First-principles data

ζ-Ti$_{4}$N$_{3}$ by r2SCAN meta-GGA → density 5.19 g/cm³, energy above competing phases 21 meV/atom, cohesive energy 6.48 eV/atom, states at Fermi level 0.50 per eV per atom
1L-PtS$_{2}$/Re (10$\bar{1}$0) interface by r2SCAN+rVV10 (remark: the sheet didn't stay whole) → unrelaxed work of separation 4.28 J/m², spacing 1.70 Å, work function of the contact 4.82 eV, change of vacuum level on adding the sheet 0.690 eV
cubic GaP (100)/tetragonal Sr$_{4}$P$_{2}$O (001) interface by r2SCAN+rVV10 → work of separation 1.18 J/m², shortest distance across 2.33 Å, interface dipole 1.73 eV
F-43m AlSb(100) on Fdd2 Sr3P4(100) by r2SCAN+rVV10 → shortest distance across 2.37 Å
Immm Ti3B4(001) on P63/mmc Mg(10-10) by r2SCAN+rVV10 → work of separation 1.81 J/m², shortest distance across 2.75 Å, contact potential 0.241 eV
1L-WS$_{2}$/Cd (0001) interface by r2SCAN+rVV10 → unrelaxed work of separation 0.451 J/m², spacing 3.22 Å, work function of the contact 3.83 eV, change of vacuum level on adding the sheet 0.336 eV
hexagonal TaS$_{2}$ (0001)/pyrite-type PdSb$_{2}$ (111) interface by r2SCAN+rVV10 → shortest distance across 2.44 Å, contact potential 1.66 eV
hexagonal Cd (0001)/B32 LiGa (111) interface by r2SCAN+rVV10 → work of separation 1.02 J/m², shortest distance across 2.68 Å, contact potential 0.854 eV
ζ-Fe2N-type V$_{2}$C (111)/fcc Cu (100) interface, coincidence cell 4 by r2SCAN+rVV10 → work of separation 3.49 J/m², shortest distance across 2.08 Å, contact potential -0.827 eV
hexagonal MoP (10$\bar{1}$0)/orthorhombic SrV$_{2}$O$_{6}$ (100) interface by r2SCAN+rVV10 → shortest distance across 1.56 Å, interface dipole -0.931 eV
fcc Cu (100)/cubic Ba$_{2}$MgWO$_{6}$ (100) interface by r2SCAN+rVV10 → shortest distance across 2.08 Å, interface dipole 0.963 eV
tetragonal InGaSb$_{2}$ (100) [zincblende (110)]/cubic C (110) interface by r2SCAN+rVV10 → shortest distance across 1.99 Å
In in contact with InAs (110) by r2SCAN meta-GGA → interface energy 0.377 J/m²
Gd$_{3}$Si$_{5}$ in contact with AlSb (110) by r2SCAN meta-GGA → interface energy 0.0505 J/m²
orthorhombic CaTiO$_{3}$ (001)/monoclinic Sr$_{2}$B$_{2}$O$_{5}$ (001) interface, coincidence cell 2 by r2SCAN+rVV10 → work of separation 1.35 J/m², shortest distance across 2.18 Å, interface dipole 2.02 eV
Nb$_{2}$Ni$_{2}$Si$_{3}$ [Cmcm] by r2SCAN meta-GGA (remark: the crystal is unstable) → energy given off on taking up solid Cu 0.31 eV per Cu atom
SnS/PtTeSe bilayer by r2SCAN+rVV10 with HSE06 band edges (remark: this method failed a lab check: barrier for holes) → hole barrier from the lower sheet into the upper -0.122 eV
a-HfO$_{2}$ covered by Rh$_{3}$Si by r2SCAN with HSE06 band edges (remark: a learned potential made the glass; doubtful) → hole barrier 3.33 eV
Fm-3m Ag(111) on Pnma Ca2Sn(001) by r2SCAN+rVV10 → shortest distance across 2.76 Å, interface dipole 1.65 eV
body-centered cubic Nb (110) on an orthorhombic ScAlN$_{2}$ (010) [wurtzite (10-10)] substrate, coincidence cell 4 by r2SCAN+rVV10 with HSE06 band edges (remark: this method failed a lab check: a barrier's change between two metals on one substrate) → electron barrier 1.66 eV, hole barrier 2.55 eV
Fm-3m Ag(110) on I4/mmm Nd2O2Te(103) by r2SCAN+rVV10 (remark: this method failed a lab check: work of separation) → work of separation 1.03 J/m²
P-3m1 Ge2As2Te5(0001) on P63/mmc SrCuAs(11-20), fit 2 by r2SCAN+rVV10 with HSE06 band edges → valence offset (film less substrate) -0.318 eV, conduction offset (film less substrate) -0.391 eV
Sn in contact with ZnTe (110) by r2SCAN meta-GGA → interface energy 0.462 J/m²
3C-Ag (100)/monoclinic Y$_{2}$SiO$_{5}$ (10$\bar{1}$) interface by r2SCAN+rVV10 (remark: this method failed a lab check: work of separation) → work of separation 0.690 J/m²
MgBe$_{2}$Te$_{3}$ [Cmc2$_{1}$], (310) surface by r2SCAN meta-GGA → surface energy 0.35 J/m2
junction between LaGaO$_{3}$ and LaAl$_{0.75}$Y$_{0.25}$O$_{3}$, strained to SrTiO$_{3}$ (001) by a dielectric-dependent hybrid+SOC (remark: this method failed a lab check: barrier for electrons) → electron barrier from the first layer into the second 0.701 eV
AlB2-type YbSi$_{2}$ (11$\bar{2}$1) on a cubic CsCl (110) substrate by r2SCAN+rVV10 with HSE06 band edges (remark: this method failed a lab check: a barrier's change between two metals on one substrate) → electron barrier 1.85 eV, hole barrier 4.74 eV
Rh3Ni on amorphous ZrO2 by r2SCAN with HSE06 band edges (remark: a learned potential made the glass; doubtful) → hole barrier 3.15 eV
cubic SrS (100)/rhombohedral KNdS$_{2}$ (10$\bar{1}$4) heterojunction by r2SCAN+rVV10 with HSE06 band edges (remark: 4f levels left out) → valence offset (film less substrate) 8.2e-06 eV, conduction offset (film less substrate) 0.344 eV
tetragonal K$_{2}$PdCl$_{4}$ (001)/rhombohedral Al$_{2}$O$_{3}$ (01$\bar{1}$2) interface by r2SCAN+rVV10 → work of separation 0.355 J/m², shortest distance across 2.48 Å, interface dipole -2.94 eV
orthorhombic Sr$_{3}$P$_{4}$ (110)/cubic GaAs (100) interface by r2SCAN+rVV10 → shortest distance across 2.32 Å
cubic ZnS (110)/triclinic In$_{4}$Sn$_{3}$O$_{12}$ (100) interface by r2SCAN+rVV10 → work of separation 0.842 J/m², shortest distance across 1.94 Å, interface dipole 0.663 eV